r²SCAN run on CaLaZn4 [Imm2, No. 44] (remark: without LO-TO splitting) finished: maximum zone-center phonon frequency (no LO-TO splitting) = 182 1/cm